DFT results

According to GGA-PBEsol, IrFe5 [Cmmm, #65] (at 2.5 gigapascals) has a first-shell Ir bond distance (max.) of 2.493 Å and a volume change of -1.171 %.
According to r²SCAN, Mn2FeNi6 [C2/m] has a cell volume per atom of 11 Å3/atom.
At the GGA-PBEsol level, Al4SrBaGe4 [Cmmm, #65] shows a first-shell Ge bond distance (max.) of 2.604 Å.
At the HSE level, NiIrHf [Cmcm, #63] shows a calculated band gap of 0.0 eV.